Calculated properties

With PBEsol on HSE06 geometries, we obtain for interstitial C (charge -1; spin moment 1 μB; 2.2 Å into the 4H-SiC from the interface at the C face (000-1) of 4H-SiC; nearest its centre are C at 0.0 Å, C at 1.5 Å and C at 1.5 Å) in a stack of SiO2 on the polar faces of 4H-SiC (remark: atoms' shifts narrowly missed their lab check; one small model of the interface) an initial-state C 1s XPS shift produced by the defect at a single atomic site 3.0 Å from its center of -0.46 eV, an initial-state C 1s XPS shift produced by the defect at a single atomic site 3.2 Å from its center of -0.55 eV, an initial-state C 1s XPS shift produced by the defect at a single atomic site 3.3 Å from its center of -0.42 eV and an initial-state Si 2p XPS shift produced by the defect at a single atomic site 3.4 Å from its center of -0.39 eV.